crystal, space group, theory, volume [Å³ per atom]
NaCrH4, P21, DFT (r2SCAN), 8.8